DFT results

- ordered Ba0.5Sr0.5CuSeF in P4mm, #99: SevenNet-l3i5 (machine-learned potential) (remark: without LO-TO splitting) highest phonon wavenumber at q = 0 (without LO–TO splitting) 267 cm-1
- TiBi2FeO6 in R3: DFT (PBEsol) volume per atom 12 Å³/atom
- GaNi2Co2Sb in P-6m2, #187: DFT (PBEsol) density 9.580 g/cm³, average nearest-neighbor distance 2.398 Å, lattice constant a 4.108 Å, unit-cell parameter c 5.061 Å, average nearest-neighbor distance at the 14-coordinate Ni site 2.666 Å
- VTe in Cmcm: AM05 enthalpy of formation -0.1 eV per atom
- CuTeBiSe in R3m: r2SCAN+D3(BJ) (remark: doubtful: it includes the strain energy of another functional's geometry) enthalpy of formation 0.0 eV per atom
- NiRu7 in Pmmm, #47: DFT (r2SCAN) D(E) averaged from about 0.2 eV below to about 0.2 eV above E_F 0.978 states/eV per atom
- CoAu2GeS4 in Pmn2_1, #31, spins ferromagnetic: hybrid DFT (HSE06) net magnetic moment μ 0.4 μ_B/atom
- nitrogen(IV) oxide in P-1, #2, at 4.5 GPa: HSE06+D3 theoretical E_g (direct) 3.922 eV
- columbite-type tin(IV) oxide, +1.2% uniaxial strain along [001]: TASK photon energy at which the absorption coefficient reaches 10 μm⁻¹ 4.984 eV, reflectance (589 nm) 9.322 %, RI at 589 nm 1.879, k at 589 nm 0.000, RI at 193 nm 2.096, k at 193 nm 0.332; vs experimental value: unstrained SnO2 (P42/mnm): refractive index 2 (mean index)
- MnLi2Cl4 in I-42m, #121: DFT (r2SCAN) largest local spin magnetic moment μ_spin 4.278 Bohr magnetons
- Sc4YN5 in R-3m, #166: PET-OMat-S (machine-learned potential) volume per atom 12 Å³/atom
- NiLaCd2 in Cmcm, #63, -0.75% uniaxial strain along [010]: SevenNet-l3i5 (machine-learned potential) E_strain 0.185 meV per atom, uniaxial tensile stress (negative in compression) -0.356 GPa